First-principles data

Compound, Space group, System, Method, Remark, Top optical phonon [cm-1]
WNbS2Se2, #156, -, optB88-vdW, without LO-TO splitting, 391
CrB (chromium monoboride), #63, -1% uniaxial strain along [010], PBEsol, without LO-TO splitting, 841
ordered Cd0.5Zn0.5O, #156, on the lattice of MgZnO2, BLYP, without LO-TO splitting, 615
CrSiO4, #65, -, MACE-MPA-0 (machine-learned potential), without LO-TO splitting, 771